First-principles data

AlCe3CrS7 (P63); DFT-r2SCAN; abs(CQ) for Cr: 2.09 MHz; maximum chromium nuclear quadrupole resonance (NQR) frequency: 1.05 MHz
Au2BaBi2 (I4/mmm); r2SCAN+rVV10; abs(CQ) for Bi: 484 MHz; maximum bismuth nuclear quadrupole resonance (NQR) frequency: 80.7 MHz
CaO6RuSrY (Pc); DFT-r2SCAN; abs(CQ) for Ca: 2.14 MHz; maximum calcium nuclear quadrupole resonance (NQR) frequency: 0.451 MHz; electric field gradient (EFG) Vzz at yttrium nuclei: 1.71 ×10²¹ V/m²; (Vxx − Vyy)/Vzz at the Y site: 0.46; electric field gradient (EFG) Vzz at ruthenium nuclei: -0.82 ×10²¹ V/m²; (Vxx − Vyy)/Vzz at the Ru site: 0.95
Ru3Ga2Al (Cmmm); DFT-r2SCAN; abs(CQ) for Al: 1.03 MHz; maximum aluminum nuclear quadrupole resonance (NQR) frequency: 0.309 MHz
GaPtTi2 (P4/mmm); DFT-r2SCAN; abs(CQ) for Ga: 1.43 MHz; maximum gallium nuclear quadrupole resonance (NQR) frequency: 0.714 MHz
C9H18CoN3OS2 (P-1); r2SCAN+rVV10; abs(CQ) for O: 7.94 MHz; maximum oxygen nuclear quadrupole resonance (NQR) frequency: 2.34 MHz
As2Ba2Bi (Cmmm); r2SCAN+rVV10; abs(CQ) for Bi: 1417 MHz; maximum bismuth nuclear quadrupole resonance (NQR) frequency: 235 MHz; electric field gradient (EFG) Vzz at arsenic nuclei: 24.2 ×10²¹ V/m²; (Vxx − Vyy)/Vzz at the As site: 0.91; abs(CQ) for As: 182 MHz; maximum arsenic nuclear quadrupole resonance (NQR) frequency: 102 MHz
Ca2Sb4ScZr (P2/m); r2SCAN+rVV10; abs(CQ) for Zr: 6.42 MHz; maximum zirconium nuclear quadrupole resonance (NQR) frequency: 1.71 MHz
AgCo2Zr2 (P4/mbm); DFT-r2SCAN; abs(CQ) for Co: 28.4 MHz; maximum cobalt nuclear quadrupole resonance (NQR) frequency: 5.64 MHz; electric field gradient (EFG) Vzz at silver nuclei: 12.4 ×10²¹ V/m²; (Vxx − Vyy)/Vzz at the Ag site: 0.00
Ca2Ir4InSn3 (P-4m2); DFT-r2SCAN; abs(CQ) for In: 53.5 MHz; maximum indium nuclear quadrupole resonance (NQR) frequency: 8.92 MHz
CsLiO (Cmce); r2SCAN+rVV10; abs(CQ) for Li: 0.538 MHz; maximum lithium nuclear quadrupole resonance (NQR) frequency: 0.271 MHz; electric field gradient (EFG) Vzz at oxygen nuclei: 3.01 ×10²¹ V/m²; (Vxx − Vyy)/Vzz at the O site: 0.07; abs(CQ) for O: 1.87 MHz; maximum oxygen nuclear quadrupole resonance (NQR) frequency: 0.559 MHz
CaMnO2 (R-3m); r2SCAN+U; abs(CQ) for Mn: 9.26 MHz; maximum manganese nuclear quadrupole resonance (NQR) frequency: 2.77 MHz; electric field gradient (EFG) Vzz at oxygen nuclei: -0.54 ×10²¹ V/m²; (Vxx − Vyy)/Vzz at the O site: 0.08; abs(CQ) for O: 0.335 MHz; maximum oxygen nuclear quadrupole resonance (NQR) frequency: 0.101 MHz
F7IRb2 (C2/c); DFT-r2SCAN; abs(CQ) for I: 123 MHz; maximum iodine nuclear quadrupole resonance (NQR) frequency: 34.6 MHz
BaCd2Ge2Li2 (R-3m); DFT-r2SCAN; abs(CQ) for Ge: 16.6 MHz; maximum germanium nuclear quadrupole resonance (NQR) frequency: 2.77 MHz
CrNa2S4Sc (P2/m); DFT-r2SCAN; abs(CQ) for Cr: 2.74 MHz; maximum chromium nuclear quadrupole resonance (NQR) frequency: 1.41 MHz
C8H9CuF8N4Sb (P4/nmm); r2SCAN+rVV10; abs(CQ) for N: 3.29 MHz; maximum nitrogen nuclear quadrupole resonance (NQR) frequency: 2.84 MHz
Al3Ti2Zr3 (P63/mcm); DFT-r2SCAN; abs(CQ) for Ti: 8.76 MHz; maximum titanium nuclear quadrupole resonance (NQR) frequency: 1.88 MHz; electric field gradient (EFG) Vzz at aluminum nuclei: 1.82 ×10²¹ V/m²; (Vxx − Vyy)/Vzz at the Al site: 0.17; abs(CQ) for Al: 6.46 MHz; maximum aluminum nuclear quadrupole resonance (NQR) frequency: 1.93 MHz
La2ScZrSb4 (P2/m); r2SCAN+rVV10; abs(CQ) for Zr: 5.91 MHz; maximum zirconium nuclear quadrupole resonance (NQR) frequency: 1.70 MHz
Zr2NbRu (P4/mmm); DFT-r2SCAN; abs(CQ) for Nb: 23.9 MHz; maximum niobium nuclear quadrupole resonance (NQR) frequency: 3.98 MHz; electric field gradient (EFG) Vzz at ruthenium nuclei: -2.01 ×10²¹ V/m²; (Vxx − Vyy)/Vzz at the Ru site: 0.00; abs(CQ) for Ru: 22.3 MHz; maximum ruthenium nuclear quadrupole resonance (NQR) frequency: 6.70 MHz
Ge2LuMn2 (I4/mmm); DFT-r2SCAN; abs(CQ) for Mn: 7.39 MHz; maximum manganese nuclear quadrupole resonance (NQR) frequency: 1.96 MHz; electric field gradient (EFG) Vzz at germanium nuclei: 5.86 ×10²¹ V/m²; (Vxx − Vyy)/Vzz at the Ge site: 0.11; abs(CQ) for Ge: 27.8 MHz; maximum germanium nuclear quadrupole resonance (NQR) frequency: 4.63 MHz
AuSbSe3Sr (P21/m); r2SCAN+rVV10; abs(CQ) for Sb: 196 MHz; maximum antimony nuclear quadrupole resonance (NQR) frequency: 58.5 MHz
tetragonal Bi2Pd; r2SCAN+rVV10; abs(CQ) for Bi: 16.6 MHz; maximum bismuth nuclear quadrupole resonance (NQR) frequency: 2.77 MHz
BaF7MnZn (P21/c); r2SCAN+U; abs(CQ) for Zn: 12.4 MHz; maximum zinc nuclear quadrupole resonance (NQR) frequency: 3.58 MHz; electric field gradient (EFG) Vzz at manganese nuclei: -7.29 ×10²¹ V/m²; (Vxx − Vyy)/Vzz at the Mn site: 0.70; abs(CQ) for Mn: 58.2 MHz; maximum manganese nuclear quadrupole resonance (NQR) frequency: 16.2 MHz
Ba2PdZn4Ga3 (P-4m2); DFT-r2SCAN; abs(CQ) for Pd: 123 MHz; maximum palladium nuclear quadrupole resonance (NQR) frequency: 36.9 MHz